rev-vdW-DF2//r²SCAN+rVV10 run on non-crystalline SiO2 with 4.1 surface OH groups per square nanometer, reaction [CH3O3S]* + Ru(tmm)(CO)3 → [CH3O3S]Ru(tmm)(CO)2* + CO (Ru(tmm)(CO)3 = tricarbonyl(trimethylenemethane)ruthenium) at a full inhibitor layer of methanesulfonic acid (bound by MeSO3H + OH* → CH3SO3* + H2O; 3.4 per nm²), less one molecule per cell,, 1.45 nm² periodic slab model (remark: not checked against measurements; an unconfirmed saddle; one patch of a glass that a learned potential made; the slab has a lower form) finished: TS energy relative to separated reactants = 1.29 eV, activation energy from the adsorbed state = 2.05 eV